First-principles data

compound & symmetry & case & observed & functional & remark & result \\
\hline
Sr₃Ga₃N₅ & P1̄, #2 & - & - & r2SCAN+rVV10 & - & effective hole mass mh* along the direction of smallest mass 0.73 m_0; hole effective mass in the heaviest direction 10.22 m_0; abs(Ev↑ − Ev↓) 0.00 eV; splitting between the top two valence bands at the VBM 0.22 eV \\
Hf₂Pd₂Au & Cmcm, #63 & - & - & DFT (LDA) & - & net magnetic moment μ 0.00 Bohr magnetons per atom \\
Y₂TeSe₂ & Pnma, #62 & - & - & DFT-HSE06 & - & calculated minimum direct band gap 0.97 eV; calculated band gap including spin-orbit coupling 0.81 eV \\
Fe2P-type Pd₂Ge & - & - & - & DFT-r2SCAN & - & γ (most stable face and termination) 1.20 J/m2; Φ (lowest-energy face, lowest-energy termination) 4.52 eV \\
Ca₂ZnN₂ & I4/mmm, #139 & - & - & the study of doping limits (r2SCAN, against HSE06's band edges) & - & depth of the n-type pinning level below the bottom of the conduction band -0.94 eV; p-type Fermi-level pinning energy above the valence-band maximum 0.42 eV; larger of the doping-limit offsets EC − E_lim(n) and E_lim(p) − EV 0.42 eV \\
Ti4SnSb & P-6m2 & - & - & DFT-r2SCAN & - & bulk modulus B 118 GPa \\
RbPO₃ & Pnma, #62 & (0 0 1)-oriented surface & - & DFT-r2SCAN & the crystal distorts in a learned potential & E_vac − E_CBM (semilocal DFT) 0.88 eV; E_vac − E_VBM (semilocal DFT) 6.39 eV \\
Li2CaSiO4 & I-42m & (001) surface & - & DFT-r2SCAN & - & E_vac − E_CBM (semilocal DFT) -1.06 eV; E_vac − E_VBM (semilocal DFT) 5.15 eV \\
Ba₂IrO₄ & I4/mmm, #139 & - & - & DFT-r2SCAN & - & bulk modulus B 125 GPa \\
AuSc3O6 & P-1 & (001) surface, atoms: as cut & - & DFT-r2SCAN & - & E_vac − E_VBM (semilocal DFT) 4.44 eV; E_vac − E_CBM (semilocal DFT) 2.16 eV \\
LiTmSiO4 & Pnma & - & - & DFT-HSE06 & 4f moments left out & net magnetic moment μ 0.00 Bohr magnetons per atom \\
Gd₅Te₇ & C2/m, #12 & H interstitial & - & DFT-r2SCAN & - & binding energy of a single interstitial H atom -0.10 eV; V(host + one H atom) − V(host) 6.7 Å³; change in total magnetic moment of the cell on adding one H atom 0.03 Bohr magnetons \\
Li2HfO3 & C2/c & - & Li2HfO3 (Cc): density = 6.54 g/cm³ (directly measured, not X-ray density) & r2SCAN+rVV10 & - & density ρ 6.78 g/cc; decomposition energy ΔEd (compound minus competing phases) -28 meV/atom; cohesive energy per atom 6.12 eV per atom \\
AgSbBr₄ & C2/c, #15 & - & - & r2SCAN+rVV10 & - & V/N 30.3 A^3/atom \\
YSc₃O₆ & P2₁/m, #11 & Ca substituting for Sc & - & r2SCAN, against HSE06's band edges & - & acceptor ionization energy 0.54 eV; deepest defect transition level, from the nearer of the VBM and CBM 0.54 eV \\
Sc₇ZrW₁₂O₄₈ & P1, #1 & - & - & DFT-r2SCAN & - & V/N 18.6 A^3/atom \\
GdNbO₄ & C2/c, #15 & (1 1 0)-oriented surface & - & DFT-r2SCAN & on (110), C next to Gd, H to O & EFS(CH₄ dissociation, adjacent fragments, r²SCAN) 1.23 eV \\
Mg₂Pd₄CdTl & Pbam, #55 & - & - & DFT-r2SCAN & - & V/N 16.9 A^3/atom \\
Hf₂ZrN & Cmmm, #65 & - & - & DFT-r2SCAN & - & V/N 17.6 A^3/atom \\
ScPt₈ & I4/mmm, #139 & - & - & r2SCAN+rVV10 & - & ΔHf -0.52 eV per atom \\
rock-salt CaSe & - & - & - & G₀W₀@r2SCAN & - & offset of the lowest direct bandgap above the fundamental bandgap in one-shot GW before excitonic corrections 1.02 eV \\
Hf₅Rh₂In₄ & Pbam, #55 & - & - & DFT-r2SCAN & - & ΔHf -0.56 eV per atom \\
ScPd₁₂B₆ & Cmc2₁, #36 & - & - & DFT-r2SCAN & - & net magnetic moment μ 0.00 Bohr magnetons per atom \\
elpasolite Cs₂NaYBr₆ & - & - & - & DFT-HSE06 & - & calculated bandgap energy 5.45 eV \\